- NbSrO<sub>2</sub>N (space group Ima2, no. 46), electrons as charge carriers: r2SCAN+SOC (remark: The undoped crystal's own electrons and holes change the coefficient by 10 μV/K or more up to 10¹⁸ per cm³ at 900 K, and the second set's often at heavier doping and lower temperature too. Those values hang on the gap, and on giving electrons and holes the same relaxation time. r2SCAN usually makes a gap too narrow. HSE06 gives these bands a gap of 1.37 eV) thermoelectric power at 300 K and a carrier density of 1e+18 cm⁻³ -470 μV K⁻¹, thermoelectric power at 300 K and a carrier density of 1e+19 cm⁻³ -276 μV K⁻¹, thermoelectric power at 300 K and a carrier density of 1e+20 cm⁻³ -112 μV K⁻¹, thermoelectric power at 300 K and a carrier density of 1e+21 cm⁻³ -29 μV K⁻¹
- SbTeSe (space group C2/m, no. 12), electrons as charge carriers: HSE06+SOC thermoelectric power at 300 K and a carrier density of 1e+18 cm⁻³ -341 μV K⁻¹, thermoelectric power at 300 K and a carrier density of 1e+19 cm⁻³ -170 μV K⁻¹, thermoelectric power at 300 K and a carrier density of 1e+20 cm⁻³ -62 μV K⁻¹, thermoelectric power at 300 K and a carrier density of 1e+21 cm⁻³ -33 μV K⁻¹